Calculated properties

HSE06 on r2SCAN geometries predicts that a Zn atom (bonded to 5 O at 1.91 to 2.34 Å) in am-InGaZnO4 (quenched sample no. 6, free of defects) (remark: such values missed their lab check; a learned potential made the glass) has a C_Q (e²qQ/h) of ⁶⁷Zn of 29.2 MHz.